{"compound": "gas-phase dissociation Hf(NH2)(NMe2) → Hf(NMe2) + NH2", "method": "ωB97M-V//ωB97X-D3(BJ)", "remark": "not checked against measurements", "bond strength (BDE, 0 K) [eV]": 4.41}
{"compound": "dissociation of gaseous TiCl(OH)₂ into TiCl(OH) and OH", "method": "CCSD(T)//ωB97X-D3(BJ)", "remark": "not checked against measurements", "bond strength (BDE, 0 K) [eV]": 5.19}